Crystal; System; Method; Remark; Diffusion barrier along [100] [eV]; Diffusion barrier along [01-1] [eV]; Minimum migration barrier over directions, relative to the bulk value [eV]; Migration barrier in the easiest direction minus the bulk's, plus the segregation energy [eV]
interstitial B diffusion along the (011) twin boundary in C54-type TiSi2; conventional cell with a the shortest and c the longest edge; RPBE; not checked against measurements; 1.66; 1.46; -0.14; -0.23